Simulation summary

r2SCAN+rVV10 predicts that Cs3TeF [Pm-3m] has an electrons per atom (filled shells, Cs 5p) of 6.0, a band centre from the valence band top (filled shells, Cs 5p) of -8.73 eV, an electrons per atom (filled shells, Te 5s) of 1.8, a band centre from the valence band top (filled shells, Te 5s) of -8.87 eV, an electrons per atom (filled shells, Te 5p) of 5.3 and a band centre from the valence band top (filled shells, Te 5p) of -0.43 eV.
r2SCAN meta-GGA predicts that the gadolinium nickel germanide GdNiGe2 [Cmcm] has an electrons per atom (filled shells, Ge 4s) of 1.4, a band centre from the Fermi level (filled shells, Ge 4s) of -9.20 eV, an electrons per atom (filled shells, Ge 4p) of 2.9 and a band centre from the Fermi level (filled shells, Ge 4p) of -3.56 eV.
r2SCAN meta-GGA predicts that KSc(SO4)2 [P-3m1] has an electrons per atom (filled shells, O 2p) of 4.9 and a band centre from the valence band top (filled shells, O 2p) of -2.77 eV.
r2SCAN meta-GGA predicts that VRh8Ga2 intermetallic [C2/m] has an electrons per atom (filled shells, Ga 4p) of 2.2 and a band centre from the Fermi level (filled shells, Ga 4p) of -4.03 eV.
r2SCAN+U gives CoFeAlO4 [P41] an electrons per atom (filled shells, Co 3d) of 7.2, a band centre from the valence band top (filled shells, Co 3d) of -2.65 eV, an electrons per atom (filled shells, Fe 3d) of 5.7, a band centre from the valence band top (filled shells, Fe 3d) of -6.19 eV, an electrons per atom (filled shells, Al 3p) of 0.6 and a band centre from the valence band top (filled shells, Al 3p) of -5.25 eV.
r2SCAN+U gives BaTi2Nb2O6 [P4/mmm] an electrons per atom (filled shells, O 2p) of 4.9 and a band centre from the Fermi level (filled shells, O 2p) of -5.25 eV.
r2SCAN meta-GGA gives the lithium cerium yttrium selenide Li4Ce3YSe8 [R-3m] an electrons per atom (filled shells, Ce 5d) of 1.8, an electrons per atom (filled shells, Ce 4f) of 1.2, a band centre from the valence band top (filled shells, Ce 4f) of -0.27 eV, an electrons per atom (filled shells, Y 4d) of 1.7, an electrons per atom (filled shells, Se 4p) of 4.8 and a band centre from the valence band top (filled shells, Se 4p) of -2.90 eV.
r2SCAN+rVV10 predicts that TlScGeBr6 [P312] has an electrons per atom (filled shells, Tl 6s) of 2.0, a band centre from the valence band top (filled shells, Tl 6s) of -3.68 eV, an electrons per atom (filled shells, Tl 6p) of 0.8, an electrons per atom (filled shells, Sc 3d) of 1.5, an electrons per atom (filled shells, Ge 4s) of 2.0 and a band centre from the valence band top (filled shells, Ge 4s) of -6.01 eV.
r2SCAN meta-GGA gives the zirconium titanium boride ZrTi2B6 [P6/mmm] an electrons per atom (filled shells, Zr 4d) of 3.1, a band centre from the Fermi level (filled shells, Zr 4d) of -4.10 eV, an electrons per atom (filled shells, Ti 3d) of 2.8, a band centre from the Fermi level (filled shells, Ti 3d) of -3.07 eV, an electrons per atom (filled shells, B 2p) of 2.5 and a band centre from the Fermi level (filled shells, B 2p) of -5.10 eV.
r2SCAN meta-GGA predicts that the lanthanum palladium tin boride La2Pd6SnB [R-3m] has an electrons per atom (filled shells, Sn 5s) of 1.3, a band centre from the Fermi level (filled shells, Sn 5s) of -8.00 eV, an electrons per atom (filled shells, Sn 5p) of 2.9, a band centre from the Fermi level (filled shells, Sn 5p) of -2.70 eV, an electrons per atom (filled shells, B 2p) of 2.5 and a band centre from the Fermi level (filled shells, B 2p) of -4.50 eV.
r2SCAN+rVV10 predicts that TlBiHgCl6 [P-31c] has an electrons per atom (filled shells, Tl 6s) of 2.0, a band centre from the valence band top (filled shells, Tl 6s) of -2.84 eV, an electrons per atom (filled shells, Tl 6p) of 0.7, an electrons per atom (filled shells, Bi 6s) of 2.0, a band centre from the valence band top (filled shells, Bi 6s) of -9.16 eV and an electrons per atom (filled shells, Bi 6p) of 1.8.
r2SCAN meta-GGA gives MoIr2 intermetallic [Cmcm] an electrons per atom (filled shells, Mo 4d) of 5.2, a band centre from the Fermi level (filled shells, Mo 4d) of -3.11 eV, an electrons per atom (filled shells, Ir 5d) of 7.8 and a band centre from the Fermi level (filled shells, Ir 5d) of -3.67 eV.
r2SCAN meta-GGA gives Y3RuRh2 intermetallic [P4/mmm] an electrons per atom (filled shells, Y 4d) of 2.0, a band centre from the Fermi level (filled shells, Y 4d) of -2.16 eV, an electrons per atom (filled shells, Ru 4d) of 7.5, a band centre from the Fermi level (filled shells, Ru 4d) of -1.48 eV, an electrons per atom (filled shells, Rh 4d) of 8.4 and a band centre from the Fermi level (filled shells, Rh 4d) of -2.29 eV.
r2SCAN+rVV10 gives NdYb3S6 [P21/m] an electrons per atom (filled shells, Nd 5d) of 1.8, an electrons per atom (filled shells, Yb 5d) of 1.9, an electrons per atom (filled shells, Yb 4f) of 13.3, a band centre from the Fermi level (filled shells, Yb 4f) of -1.63 eV, an electrons per atom (filled shells, S 3p) of 4.6 and a band centre from the Fermi level (filled shells, S 3p) of -2.04 eV.
r2SCAN+rVV10 gives C12H19Cl3O3Si2 [P-1] an electrons per atom (filled shells, O 2p) of 4.1, a band centre from the valence band top (filled shells, O 2p) of -4.68 eV, an electrons per atom (filled shells, Cl 3p) of 5.3 and a band centre from the valence band top (filled shells, Cl 3p) of -3.88 eV.
r2SCAN meta-GGA gives the scandium rhodium germanide Sc3Rh4Ge [P4/mmm] an electrons per atom (filled shells, Sc 3d) of 1.8, a band centre from the Fermi level (filled shells, Sc 3d) of -2.98 eV, an electrons per atom (filled shells, Rh 4d) of 8.4, a band centre from the Fermi level (filled shells, Rh 4d) of -3.07 eV, an electrons per atom (filled shells, Ge 4s) of 1.4 and a band centre from the Fermi level (filled shells, Ge 4s) of -9.81 eV.